Calculated properties

* rhombohedral AlSbO$_{3}$ (space group R-3): HSE calculated band gap E$_{g}$ 3.9 eV
* Ca5Si2N6 (space group Cm): HSE calculated band gap E$_{g}$ 3.8 eV
* rhombohedral silver bismuth sulfide AgBiS$_{2}$ (space group R-3m): DD-r2SCANH with spin-orbit coupling calculated band gap E$_{g}$ 0.7 eV; vs experiment: AgBiS2 (phase not stated): band gap = 0.9 eV (reflectivity)
* UBr2Cl (space group P2_1/m): r2SCAN+rVV10 calculated band gap E$_{g}$ 1.2 eV
* PdSe2Cl6 (space group C2/c): HSE calculated band gap E$_{g}$ 2.6 eV
* tetragonal lithium vanadium sulfide Li$_{3}$VS$_{4}$ (space group I-42m): r²SCAN calculated band gap E$_{g}$ 1.9 eV
* orthorhombic K-Cu-Bi compound K$_{2}$CuBi (space group Cmcm): HSE calculated band gap E$_{g}$ 1.3 eV
* orthorhombic BaTlPO$_{4}$ (space group Pnma): HSEsol calculated band gap E$_{g}$ 4.0 eV
* monoclinic sodium nickel oxide Na$_{5}$Ni$_{3}$O$_{8}$ (space group C2/m): r²SCAN calculated band gap E$_{g}$ 0.5 eV
* monoclinic manganese iron sulfide Mn$_{5}$Fe$_{2}$S$_{8}$ (space group Pm): r2SCAN+rVV10 calculated band gap E$_{g}$ 0.7 eV
* hexagonal rubidium cadmium arsenide RbCdAs (space group P-6m2): HSE calculated band gap E$_{g}$ 0.4 eV
* Li2MoS4 (space group I-42m): evGW0 calculated band gap E$_{g}$ 3.1 eV
* tetragonal CrKF$_{3}$: HSE calculated band gap E$_{g}$ 3.5 eV
* orthorhombic cesium silver copper oxide Cs$_{2}$AgCuO$_{2}$ (space group Amm2): HSE calculated band gap E$_{g}$ 2.2 eV
* orthorhombic calcium beryllium oxide CaBeO$_{2}$ (space group Pna2$_{1}$): DD-r2SCANH calculated band gap E$_{g}$ 7.6 eV
* hexagonal Li$_{2}$BC$_{3}$ (space group P6/mmm): GGA-PBE calculated band gap E$_{g}$ 0.0 eV